Formula, Symmetry, System, Method, Remark, Result, expt.
SrRh2P2, No. 154, "neutral interstitial rhodium, 30-site supercell, all Δμ = 0 relative to the elemental phases", optB88-vdW, doubtful: it includes the strain energy of another functional's geometry, ΔEf 1.76 eV, -
Ru2Co3(1 0 0) slab, No. 12, d_slab = 3.6 Å, GGA-PBEsol, -, γ_surf 3.19 J/m^2, -
tetragonal SrHfO3, -, "substitutional cobalt impurity at the hafnium site, on 1 of 6 sublattice sites", HSE, doubtful, calculated largest gap near EF 2.085 eV, "undoped SrHfO3 (cubic perovskite, Pm-3m): band gap 6.1 eV"
Zr2TiSn2Se10, No. 156, "substitutional aluminum impurity at the tin site (site 1 of 2), on 1 of 6 sublattice sites", DFT-LDA, doubtful: it includes the strain energy of another functional's geometry, substitution energy -0.92 eV, -
SrLa5Au6, Cmmm, -, GGA-PBEsol, -, softest optical mode frequency at q = 0 (negative if unstable) 20.10 cm⁻¹, -
Ti2CoNiSi2, Pmc21, -, MACE-MPA-0 (machine-learned potential), -, G_Hill 82.60 GPa; VRH-averaged elastic modulus E 214.0 GPa; VRH Poisson's ratio 0.295; longitudinal sound speed in the polycrystalline material 7.088 km/s; aggregate shear-wave velocity VS 3.819 km/s; Debye temperature from elastic constants 537.5 K, -
Co2Ag2Cu, No. 12, -, EAM (force field), -, compression modulus 135 GPa, -
Ga3AlPAs3(11-20) slab, No. 156, d_slab = 7.9 Å, HSE, -, γ_surf 0.63 J/m^2, -